DFT results

HSE predicts that chalcopyrite NaPN2 (I-42d) (temperature: 300) has a HSE06 BTE lattice thermal conductivity κ$_L$ in the best-conducting direction at room temperature of 16.80 W/mK, an isotropic average of κ$_l$ at room temperature in the absence of isotopic disorder (HSE06 Boltzmann transport calculation) of 16.08 W/mK, a proportion of heat-carrying phonon scattering due to 4-phonon interactions at room temperature (Peierls-Boltzmann equation, HSE06 hybrid functional) of 12.0 %, a cutoff MFP giving half of the total lattice thermal conductivity at room temperature by the BTE with the HSE06 hybrid functional of 47.2 nm, a κ$_{ph}$(300 K) along a from HSE06 Boltzmann transport calculations of 16.80 W/mK and a lattice thermal conductivity κ$_b$ at room temperature from HSE06 BTE calculations of 16.80 W/mK. HSE06+D3 gives WMoS4 (P-6m2) (temperature: 300) a HSE06 BTE lattice thermal conductivity κ$_L$ in the best-conducting direction at room temperature of 163.45 W/mK, an isotropic average of κ$_l$ at room temperature in the absence of isotopic disorder (HSE06 Boltzmann transport calculation) of 141.13 W/mK, a proportion of heat-carrying phonon scattering due to 4-phonon interactions at room temperature (Peierls-Boltzmann equation, HSE06 hybrid functional) of 3.0 %, a cutoff MFP giving half of the total lattice thermal conductivity at room temperature by the BTE with the HSE06 hybrid functional of 278.3 nm, a κ$_{ph}$(300 K) along a from HSE06 Boltzmann transport calculations of 163.45 W/mK and a lattice thermal conductivity κ$_b$ at room temperature from HSE06 BTE calculations of 163.45 W/mK. HSE predicts that Cs2HfO3 (Cmcm) (temperature: 300) has a HSE06 BTE lattice thermal conductivity κ$_L$ in the best-conducting direction at room temperature of 2.18 W/mK, an isotropic average of κ$_l$ at room temperature in the absence of isotopic disorder (HSE06 Boltzmann transport calculation) of 1.16 W/mK, a proportion of heat-carrying phonon scattering due to 4-phonon interactions at room temperature (Peierls-Boltzmann equation, HSE06 hybrid functional) of 32.0 %, a cutoff MFP giving half of the total lattice thermal conductivity at room temperature by the BTE with the HSE06 hybrid functional of 2.5 nm, a κ$_{ph}$(300 K) along a from HSE06 Boltzmann transport calculations of 0.54 W/mK and a lattice thermal conductivity κ$_b$ at room temperature from HSE06 BTE calculations of 0.74 W/mK. HSE gives monoclinic KNaCaSiS$_4$ (P2$_1$) (temperature: 300) a HSE06 BTE lattice thermal conductivity κ$_L$ in the best-conducting direction at room temperature of 0.81 W/mK, an isotropic average of κ$_l$ at room temperature in the absence of isotopic disorder (HSE06 Boltzmann transport calculation) of 0.65 W/mK, a proportion of heat-carrying phonon scattering due to 4-phonon interactions at room temperature (Peierls-Boltzmann equation, HSE06 hybrid functional) of 17.9 %, a cutoff MFP giving half of the total lattice thermal conductivity at room temperature by the BTE with the HSE06 hybrid functional of 5.6 nm, a κ$_{ph}$(300 K) along a from HSE06 Boltzmann transport calculations of 0.81 W/mK and a lattice thermal conductivity κ$_b$ at room temperature from HSE06 BTE calculations of 0.46 W/mK. HSE predicts that the gallium arsenide GaAs (temperature: 300) has a HSE06 BTE lattice thermal conductivity κ$_L$ in the best-conducting direction at room temperature of 45.07 W/mK, an isotropic average of κ$_l$ at room temperature in the absence of isotopic disorder (HSE06 Boltzmann transport calculation) of 46.11 W/mK, a proportion of heat-carrying phonon scattering due to 4-phonon interactions at room temperature (Peierls-Boltzmann equation, HSE06 hybrid functional) of 10.0 %, a cutoff MFP giving half of the total lattice thermal conductivity at room temperature by the BTE with the HSE06 hybrid functional of 214.3 nm, a κ$_{ph}$(300 K) along a from HSE06 Boltzmann transport calculations of 45.07 W/mK and a lattice thermal conductivity κ$_b$ at room temperature from HSE06 BTE calculations of 45.07 W/mK. When it is measured, the thermal conductivity is 0.46 W/(cm K) (high resistivity). HSE predicts that 2H-SiC (P6$_3$mc) (temperature: 300) has a HSE06 BTE lattice thermal conductivity κ$_L$ in the best-conducting direction at room temperature of 554.00 W/mK, an isotropic average of κ$_l$ at room temperature in the absence of isotopic disorder (HSE06 Boltzmann transport calculation) of 602.06 W/mK, a proportion of heat-carrying phonon scattering due to 4-phonon interactions at room temperature (Peierls-Boltzmann equation, HSE06 hybrid functional) of 1.3 %, a cutoff MFP giving half of the total lattice thermal conductivity at room temperature by the BTE with the HSE06 hybrid functional of 1116.5 nm, a κ$_{ph}$(300 K) along a from HSE06 Boltzmann transport calculations of 554.00 W/mK and a lattice thermal conductivity κ$_b$ at room temperature from HSE06 BTE calculations of 554.00 W/mK. In the lab, SiC (6H, P63mc) shows a thermal conductivity of 4.9 W/(cm K) (single crystal, in the basal plane, 300 K, n-type, N impurity 1e17 per cm3, longitudinal heat flow). HSE predicts that monoclinic palladium gallium oxide Pd$_2$Ga$_2$O$_7$ (P2/m) has a HSE06 BTE lattice thermal conductivity κ$_L$ in the best-conducting direction at room temperature of 17.06 W/mK. HSE gives CuBe2AlTe4 (I-4) (temperature: 300) a HSE06 BTE lattice thermal conductivity κ$_L$ in the best-conducting direction at room temperature of 18.07 W/mK, an isotropic average of κ$_l$ at room temperature in the absence of isotopic disorder (HSE06 Boltzmann transport calculation) of 18.54 W/mK, a proportion of heat-carrying phonon scattering due to 4-phonon interactions at room temperature (Peierls-Boltzmann equation, HSE06 hybrid functional) of 9.8 %, a cutoff MFP giving half of the total lattice thermal conductivity at room temperature by the BTE with the HSE06 hybrid functional of 240.2 nm, a κ$_{ph}$(300 K) along a from HSE06 Boltzmann transport calculations of 18.07 W/mK and a lattice thermal conductivity κ$_b$ at room temperature from HSE06 BTE calculations of 18.07 W/mK. HSE predicts that hexagonal LiAlSi$_7$As$_2$ (P6$_3$mc) (temperature: 300) (remark: k-mesh untested) has a HSE06 BTE lattice thermal conductivity κ$_L$ in the best-conducting direction at room temperature of 38.28 W/mK, an isotropic average of κ$_l$ at room temperature in the absence of isotopic disorder (HSE06 Boltzmann transport calculation) of 28.10 W/mK, a κ$_{ph}$(300 K) along a from HSE06 Boltzmann transport calculations of 38.28 W/mK, a lattice thermal conductivity κ$_b$ at room temperature from HSE06 BTE calculations of 38.28 W/mK and a HSE06 κ$_{ph}$(300 K) along the crystallographic c axis from the Peierls–Boltzmann equation of 5.34 W/mK. HSE gives monoclinic lanthanum manganese hafnium oxide La$_2$MnHfO$_6$ (P2$_1$/c) (temperature: 300) (remark: without scattering by spins) a HSE06 BTE lattice thermal conductivity κ$_L$ in the best-conducting direction at room temperature of 2.98 W/mK, an isotropic average of κ$_l$ at room temperature in the absence of isotopic disorder (HSE06 Boltzmann transport calculation) of 2.69 W/mK, a κ$_{ph}$(300 K) along a from HSE06 Boltzmann transport calculations of 2.96 W/mK, a lattice thermal conductivity κ$_b$ at room temperature from HSE06 BTE calculations of 2.57 W/mK and a HSE06 κ$_{ph}$(300 K) along the crystallographic c axis from the Peierls–Boltzmann equation of 2.54 W/mK. HSE predicts that tetragonal SrCuSF (P4/nmm) has a HSE06 BTE lattice thermal conductivity κ$_L$ in the best-conducting direction at room temperature of 2.47 W/mK. HSE predicts that cubic GaN (temperature: 300) has a HSE06 BTE lattice thermal conductivity κ$_L$ in the best-conducting direction at room temperature of 226.32 W/mK, an isotropic average of κ$_l$ at room temperature in the absence of isotopic disorder (HSE06 Boltzmann transport calculation) of 326.27 W/mK, a proportion of heat-carrying phonon scattering due to 4-phonon interactions at room temperature (Peierls-Boltzmann equation, HSE06 hybrid functional) of 5.6 %, a cutoff MFP giving half of the total lattice thermal conductivity at room temperature by the BTE with the HSE06 hybrid functional of 286.2 nm, a κ$_{ph}$(300 K) along a from HSE06 Boltzmann transport calculations of 226.32 W/mK and a lattice thermal conductivity κ$_b$ at room temperature from HSE06 BTE calculations of 226.32 W/mK. When GaN (P63mc) is measured, the thermal conductivity is 2 W/(cm K) (single crystal, 1e+18 carriers per cm³, in the basal plane, 298 K, n-type, laser flash). HSE gives ZnTeO3 (Pbca) (temperature: 300) a HSE06 BTE lattice thermal conductivity κ$_L$ in the best-conducting direction at room temperature of 1.27 W/mK, an isotropic average of κ$_l$ at room temperature in the absence of isotopic disorder (HSE06 Boltzmann transport calculation) of 1.14 W/mK, a proportion of heat-carrying phonon scattering due to 4-phonon interactions at room temperature (Peierls-Boltzmann equation, HSE06 hybrid functional) of 21.0 %, a cutoff MFP giving half of the total lattice thermal conductivity at room temperature by the BTE with the HSE06 hybrid functional of 10.0 nm, a κ$_{ph}$(300 K) along a from HSE06 Boltzmann transport calculations of 0.88 W/mK and a lattice thermal conductivity κ$_b$ at room temperature from HSE06 BTE calculations of 1.27 W/mK. HSE gives monoclinic lanthanum copper oxide LaCu$_2$O$_4$ (C2/m) (temperature: 300) (remark: without scattering by spins, k-mesh untested) a HSE06 BTE lattice thermal conductivity κ$_L$ in the best-conducting direction at room temperature of 15.15 W/mK, an isotropic average of κ$_l$ at room temperature in the absence of isotopic disorder (HSE06 Boltzmann transport calculation) of 8.48 W/mK, a κ$_{ph}$(300 K) along a from HSE06 Boltzmann transport calculations of 15.15 W/mK, a lattice thermal conductivity κ$_b$ at room temperature from HSE06 BTE calculations of 5.09 W/mK and a HSE06 κ$_{ph}$(300 K) along the crystallographic c axis from the Peierls–Boltzmann equation of 5.07 W/mK. HSE gives hexagonal YGaO$_3$ (P6$_3$cm) (temperature: 300) a HSE06 BTE lattice thermal conductivity κ$_L$ in the best-conducting direction at room temperature of 13.48 W/mK, an isotropic average of κ$_l$ at room temperature in the absence of isotopic disorder (HSE06 Boltzmann transport calculation) of 10.43 W/mK, a proportion of heat-carrying phonon scattering due to 4-phonon interactions at room temperature (Peierls-Boltzmann equation, HSE06 hybrid functional) of 4.0 %, a cutoff MFP giving half of the total lattice thermal conductivity at room temperature by the BTE with the HSE06 hybrid functional of 89.9 nm, a κ$_{ph}$(300 K) along a from HSE06 Boltzmann transport calculations of 8.75 W/mK and a lattice thermal conductivity κ$_b$ at room temperature from HSE06 BTE calculations of 8.75 W/mK. HSE gives tetragonal CuIn$_2$PSe$_2$ (I-4m2) (temperature: 300) a HSE06 BTE lattice thermal conductivity κ$_L$ in the best-conducting direction at room temperature of 8.77 W/mK, an isotropic average of κ$_l$ at room temperature in the absence of isotopic disorder (HSE06 Boltzmann transport calculation) of 7.96 W/mK, a 4-phonon to total scattering rate ratio τ$_{4ph}$⁻¹/τ$_{tot}$⁻¹ for heat-carrying modes at room temperature (HSE06) of 18 %, a cutoff MFP giving half of the total lattice thermal conductivity at room temperature by the BTE with the HSE06 hybrid functional of 286.4 nm, a κ$_{ph}$(300 K) along a from HSE06 Boltzmann transport calculations of 8.77 W/mK and a lattice thermal conductivity κ$_b$ at room temperature from HSE06 BTE calculations of 8.77 W/mK. HSE predicts that hexagonal Mg$_2$BN$_2$Cl (P6$_3$/mmc) (temperature: 300) has a HSE06 BTE lattice thermal conductivity κ$_L$ in the best-conducting direction at room temperature of 11.47 W/mK, an isotropic average of κ$_l$ at room temperature in the absence of isotopic disorder (HSE06 Boltzmann transport calculation) of 9.88 W/mK, a proportion of heat-carrying phonon scattering due to 4-phonon interactions at room temperature (Peierls-Boltzmann equation, HSE06 hybrid functional) of 24.5 %, a cutoff MFP giving half of the total lattice thermal conductivity at room temperature by the BTE with the HSE06 hybrid functional of 10.0 nm, a κ$_{ph}$(300 K) along a from HSE06 Boltzmann transport calculations of 11.47 W/mK and a lattice thermal conductivity κ$_b$ at room temperature from HSE06 BTE calculations of 11.47 W/mK. HSE predicts that Na2PtO2 (Immm) (temperature: 300) has a HSE06 BTE lattice thermal conductivity κ$_L$ in the best-conducting direction at room temperature of 48.29 W/mK, an isotropic average of κ$_l$ at room temperature in the absence of isotopic disorder (HSE06 Boltzmann transport calculation) of 21.32 W/mK, a proportion of heat-carrying phonon scattering due to 4-phonon interactions at room temperature (Peierls-Boltzmann equation, HSE06 hybrid functional) of 13.3 %, a cutoff MFP giving half of the total lattice thermal conductivity at room temperature by the BTE with the HSE06 hybrid functional of 57.3 nm, a κ$_{ph}$(300 K) along a from HSE06 Boltzmann transport calculations of 8.24 W/mK and a lattice thermal conductivity κ$_b$ at room temperature from HSE06 BTE calculations of 48.29 W/mK. HSE gives tetragonal ordered Mg$_{0.5}$Cd$_{0.5}$SiAs$_2$ (I-4) a HSE06 BTE lattice thermal conductivity κ$_L$ in the best-conducting direction at room temperature of 10.95 W/mK. HSE gives tetragonal ordered In$_{0.5}$Al$_{0.5}$N (P-4m2) (temperature: 300) a HSE06 BTE lattice thermal conductivity κ$_L$ in the best-conducting direction at room temperature of 130.03 W/mK, an isotropic average of κ$_l$ at room temperature in the absence of isotopic disorder (HSE06 Boltzmann transport calculation) of 115.63 W/mK, a proportion of heat-carrying phonon scattering due to 4-phonon interactions at room temperature (Peierls-Boltzmann equation, HSE06 hybrid functional) of 4.0 %, a cutoff MFP giving half of the total lattice thermal conductivity at room temperature by the BTE with the HSE06 hybrid functional of 264.2 nm, a κ$_{ph}$(300 K) along a from HSE06 Boltzmann transport calculations of 130.03 W/mK and a lattice thermal conductivity κ$_b$ at room temperature from HSE06 BTE calculations of 130.03 W/mK. HSE gives cubic nickel oxide NiO$_2$ (Fd-3m) (temperature: 300) a HSE06 BTE lattice thermal conductivity κ$_L$ in the best-conducting direction at room temperature of 100.43 W/mK, an isotropic average of κ$_l$ at room temperature in the absence of isotopic disorder (HSE06 Boltzmann transport calculation) of 110.95 W/mK, a proportion of heat-carrying phonon scattering due to 4-phonon interactions at room temperature (Peierls-Boltzmann equation, HSE06 hybrid functional) of 1.6 %, a cutoff MFP giving half of the total lattice thermal conductivity at room temperature by the BTE with the HSE06 hybrid functional of 193.3 nm, a κ$_{ph}$(300 K) along a from HSE06 Boltzmann transport calculations of 100.43 W/mK and a lattice thermal conductivity κ$_b$ at room temperature from HSE06 BTE calculations of 100.43 W/mK. HSE gives orthorhombic TiGeO$_4$ (Cmmm) (temperature: 300, grain: 20) a HSE06 BTE lattice thermal conductivity κ$_L$ in the best-conducting direction at room temperature of 27.16 W/mK, an isotropic average of κ$_l$ at room temperature in the absence of isotopic disorder (HSE06 Boltzmann transport calculation) of 19.07 W/mK, a proportion of heat-carrying phonon scattering due to 4-phonon interactions at room temperature (Peierls-Boltzmann equation, HSE06 hybrid functional) of 6.9 %, a cutoff MFP giving half of the total lattice thermal conductivity at room temperature by the BTE with the HSE06 hybrid functional of 25.0 nm, a κ$_{ph}$(300 K) along a from HSE06 Boltzmann transport calculations of 15.71 W/mK and a lattice thermal conductivity κ$_b$ at room temperature from HSE06 BTE calculations of 13.49 W/mK. HSE predicts that tetragonal tantalum vanadium oxide TaVO$_4$ (I4$_1$md) (temperature: 300) (remark: without scattering by spins) has a HSE06 BTE lattice thermal conductivity κ$_L$ in the best-conducting direction at room temperature of 12.88 W/mK, an isotropic average of κ$_l$ at room temperature in the absence of isotopic disorder (HSE06 Boltzmann transport calculation) of 12.66 W/mK, a κ$_{ph}$(300 K) along a from HSE06 Boltzmann transport calculations of 12.88 W/mK, a lattice thermal conductivity κ$_b$ at room temperature from HSE06 BTE calculations of 12.88 W/mK and a HSE06 κ$_{ph}$(300 K) along the crystallographic c axis from the Peierls–Boltzmann equation of 12.22 W/mK. HSE gives hexagonal lead tin iridium oxide PbSnIr$_2$O$_6$ (P6$_3$/m) (temperature: 300) a HSE06 BTE lattice thermal conductivity κ$_L$ in the best-conducting direction at room temperature of 15.23 W/mK, an isotropic average of κ$_l$ at room temperature in the absence of isotopic disorder (HSE06 Boltzmann transport calculation) of 11.31 W/mK, a proportion of heat-carrying phonon scattering due to 4-phonon interactions at room temperature (Peierls-Boltzmann equation, HSE06 hybrid functional) of 8.4 %, a cutoff MFP giving half of the total lattice thermal conductivity at room temperature by the BTE with the HSE06 hybrid functional of 22.9 nm, a κ$_{ph}$(300 K) along a from HSE06 Boltzmann transport calculations of 15.23 W/mK and a lattice thermal conductivity κ$_b$ at room temperature from HSE06 BTE calculations of 15.23 W/mK. HSE gives tetragonal Li$_2$Cu$_4$TaVS$_8$ (P-42m) (temperature: 300) a HSE06 BTE lattice thermal conductivity κ$_L$ in the best-conducting direction at room temperature of 5.75 W/mK, an isotropic average of κ$_l$ at room temperature in the absence of isotopic disorder (HSE06 Boltzmann transport calculation) of 4.43 W/mK, a proportion of heat-carrying phonon scattering due to 4-phonon interactions at room temperature (Peierls-Boltzmann equation, HSE06 hybrid functional) of 14.1 %, a cutoff MFP giving half of the total lattice thermal conductivity at room temperature by the BTE with the HSE06 hybrid functional of 59.8 nm, a κ$_{ph}$(300 K) along a from HSE06 Boltzmann transport calculations of 5.75 W/mK and a lattice thermal conductivity κ$_b$ at room temperature from HSE06 BTE calculations of 5.75 W/mK. HSE gives tetragonal MgMnTeO$_6$ (P4$_2$nm) (temperature: 300) (remark: without scattering by spins) a HSE06 BTE lattice thermal conductivity κ$_L$ in the best-conducting direction at room temperature of 31.52 W/mK, an isotropic average of κ$_l$ at room temperature in the absence of isotopic disorder (HSE06 Boltzmann transport calculation) of 27.68 W/mK, a κ$_{ph}$(300 K) along a from HSE06 Boltzmann transport calculations of 24.60 W/mK, a lattice thermal conductivity κ$_b$ at room temperature from HSE06 BTE calculations of 24.60 W/mK and a HSE06 κ$_{ph}$(300 K) along the crystallographic c axis from the Peierls–Boltzmann equation of 31.52 W/mK. HSE gives monoclinic potassium nickel oxide KNiO$_2$ (C2/m) (temperature: 300) (remark: without scattering by spins) a HSE06 BTE lattice thermal conductivity κ$_L$ in the best-conducting direction at room temperature of 13.68 W/mK, an isotropic average of κ$_l$ at room temperature in the absence of isotopic disorder (HSE06 Boltzmann transport calculation) of 6.06 W/mK, a κ$_{ph}$(300 K) along a from HSE06 Boltzmann transport calculations of 2.62 W/mK, a lattice thermal conductivity κ$_b$ at room temperature from HSE06 BTE calculations of 1.45 W/mK and a HSE06 κ$_{ph}$(300 K) along the crystallographic c axis from the Peierls–Boltzmann equation of 13.68 W/mK. HSE predicts that orthorhombic Y$_2$O$_2$S (Immm) has a HSE06 BTE lattice thermal conductivity κ$_L$ in the best-conducting direction at room temperature of 14.43 W/mK. HSE gives cubic magnesium sulfide MgS$_2$ (Pa-3) (temperature: 300) a HSE06 BTE lattice thermal conductivity κ$_L$ in the best-conducting direction at room temperature of 10.91 W/mK, an isotropic average of κ$_l$ at room temperature in the absence of isotopic disorder (HSE06 Boltzmann transport calculation) of 11.18 W/mK, a proportion of heat-carrying phonon scattering due to 4-phonon interactions at room temperature (Peierls-Boltzmann equation, HSE06 hybrid functional) of 7.4 %, a cutoff MFP giving half of the total lattice thermal conductivity at room temperature by the BTE with the HSE06 hybrid functional of 31.8 nm, a κ$_{ph}$(300 K) along a from HSE06 Boltzmann transport calculations of 10.91 W/mK and a lattice thermal conductivity κ$_b$ at room temperature from HSE06 BTE calculations of 10.91 W/mK. HSE gives orthorhombic calcium platinum oxide Ca$_2$PtO$_4$ (Pbam) (temperature: 300) a HSE06 BTE lattice thermal conductivity κ$_L$ in the best-conducting direction at room temperature of 29.55 W/mK, an isotropic average of κ$_l$ at room temperature in the absence of isotopic disorder (HSE06 Boltzmann transport calculation) of 16.11 W/mK, a proportion of heat-carrying phonon scattering due to 4-phonon interactions at room temperature (Peierls-Boltzmann equation, HSE06 hybrid functional) of 8.8 %, a cutoff MFP giving half of the total lattice thermal conductivity at room temperature by the BTE with the HSE06 hybrid functional of 39.6 nm, a κ$_{ph}$(300 K) along a from HSE06 Boltzmann transport calculations of 7.28 W/mK and a lattice thermal conductivity κ$_b$ at room temperature from HSE06 BTE calculations of 10.99 W/mK. HSE gives monoclinic lithium barium tungsten oxide Li$_2$BaW$_2$O$_8$ (C2/c) (temperature: 300) a HSE06 BTE lattice thermal conductivity κ$_L$ in the best-conducting direction at room temperature of 2.01 W/mK, an isotropic average of κ$_l$ at room temperature in the absence of isotopic disorder (HSE06 Boltzmann transport calculation) of 1.59 W/mK, a proportion of heat-carrying phonon scattering due to 4-phonon interactions at room temperature (Peierls-Boltzmann equation, HSE06 hybrid functional) of 14.1 %, a cutoff MFP giving half of the total lattice thermal conductivity at room temperature by the BTE with the HSE06 hybrid functional of 26.8 nm, a κ$_{ph}$(300 K) along a from HSE06 Boltzmann transport calculations of 1.38 W/mK and a lattice thermal conductivity κ$_b$ at room temperature from HSE06 BTE calculations of 1.39 W/mK. HSE gives tetragonal CaZr(AsO$_4$)$_2$ (I-4m2) a HSE06 BTE lattice thermal conductivity κ$_L$ in the best-conducting direction at room temperature of 10.79 W/mK.